DFT results

Formula; Symmetry; Case; Functional; Remark; Result
Ni4S; P-421c; -; r²SCAN; -; average volume per atom 11 Å³ per atom
Li5PS4Cl2; Amm2; -3% axial strain in the [010] direction; PBEsol; -; "harmonic average of the effective mass of holes over crystal directions 1.136 m_e; strain energy per atom 2.249 meV per atom; uniaxial tensile stress (negative in compression) -1.218 GPa"
LaSn2BiO6; R-3; +1% axial strain in the [11-20] direction; r²SCAN; -; calculated lowest direct bandgap 1.693 eV
MnCoSi; P-62m; -; HSE06; doubtful: it includes the strain energy of another functional's geometry; E_f -0.3 eV/atom
Hf3Zr3Ru4Ir2; P4/mmm; -; r2SCAN-L; doubtful: it includes the strain energy of another functional's geometry; E_f -0.8 eV/atom
Hf3ZrS8; R-3m; +2.4% uniaxial strain along [1-100]; HSE06+D3; -; "calculated lowest direct bandgap 1.830 eV; harmonic average of the effective mass of holes over crystal directions 0.382 m_e; strain energy per atom 5.327 meV per atom; uniaxial tensile stress (negative in compression) 3.118 GPa"
Ta7Cu6; R-3m; -; EAM (force field); without LO-TO splitting; maximum zone-center phonon frequency (no LO-TO splitting) 318 cm⁻¹
Ru2CoAl2; I4/mmm; -; PBEsol+DMFT; -; calculated bandgap energy 0.0 eV
Cs3RhClF5; Cm; -; r²SCAN; doubtful; electron effective mass 4.18 m_e
Zn2InSb2; I4/mmm; biaxial ε∥ = -1.2%, (110) plane; HSE06; -; "density of states within about 0.2 eV of the Fermi energy 0.294 states/eV per atom; strain energy per atom 1.373 meV per atom; average in-plane stress (tensile positive) -0.655 GPa"
SnZrSe2Te2; C2/m; -; OFR2; -; density of states within about 0.2 eV of the Fermi energy 0.460 states/eV per atom
C2H6Br5SeTa; Cmc21; under 2 GPa pressure; HSE06+D3(BJ); -; average volume per atom 17 Å³ per atom
LiPd2Sb; Fm-3m; -; HSE06; -; "density of states within about 0.2 eV of the Fermi energy 0.314 states/eV per atom; average electron speed at the Fermi level 10.39 10⁵ m/s"
Fe5CoRh2; I4/mmm; -; vdW-DF2; -; magnetization M 2.1 Bohr magnetons per atom
CdHg3Zn4S8; P3m1; -; PBEsol; without LO-TO splitting; maximum zone-center phonon frequency (no LO-TO splitting) 332 cm⁻¹
MgMoIr2; P4/mmm; -; PBEsol; -; E_f -0.3 eV/atom
Ti2TaCu3; Cmmm; -; PBEsol; -; E_f 0.0 eV/atom
Hf3Zr3VBi2; P-62m; -; PET-OMat-S (machine-learned potential); without LO-TO splitting; maximum zone-center phonon frequency (no LO-TO splitting) 281 cm⁻¹
AuInSTe; R3m; -; PBEsol; -; average volume per atom 29 Å³ per atom
TeBr; C2/m; +1.12% shear, axes [010] and [100]; HSE06@PBE; -; calculated lowest direct bandgap 1.548 eV
MnIrCoPb; F-43m; -; TPSS; -; calculated bandgap energy 0.0 eV
Mn2Ni3; R-3m; biaxial ε∥ = -3.6%, (10-10) plane; SOGGA11; doubtful; magnetization M 0.2 Bohr magnetons per atom
RuCo3Si8; Cmmm; -; LDA (VWN); -; density of states within about 0.4 eV of the Fermi energy 0.413 states/eV per atom
Ge2Bi2Te5; -; freestanding sheet; HSE12s; -; ionization energy 5.4 eV
Rh2Co3PtAl2; Pmmm; -; HISS; -; magnetization M 0.9 Bohr magnetons per atom
Ag2InGaS4; P-3m1; -; r²SCAN; -; "C33 237.5 GPa; C44 1.09 GPa; νH 0.406"
Mo2As2P; Amm2; -; MVS; -; density of states within about 0.4 eV of the Fermi energy 0.244 states/eV per atom
TiReSe4; P2/m; -; rev-vdW-DF2; -; avg. NN distance at the Re site (6 neighbors) 2.541 Å
HfTiO4; P-421m; +1.6% biaxial strain in the (001) plane, other dimensions held; PBEsol; without LO-TO splitting; maximum zone-center phonon frequency (no LO-TO splitting) 762 cm⁻¹
BaCu2TiS4; I222; under 3 GPa pressure; HSE06; -; "unit cell dimension a 5.980 Å; b lattice parameter 7.146 Å; lattice constant c 7.995 Å; ρ 4.283 g/cm³; average nearest-neighbor distance ⟨dNN⟩ 2.323 Å; minimum distance from S to its nearest neighbors 2.196 Å"
Zn6S5Te; R3; -; HSE06; -; calculated bandgap energy 2.8 eV
HfZrTiPtS8; P2/m; -; LDA; doubtful: it includes the strain energy of another functional's geometry; E_f -1.3 eV/atom